trigonal MgZn2O3 in No. 156, (0001) biaxial strain, ε = +3% by DFT-PBEsol => strain energy 15.97 meV per atom, mean in-plane stress σ∥ (positive = tensile) 7.178 GPa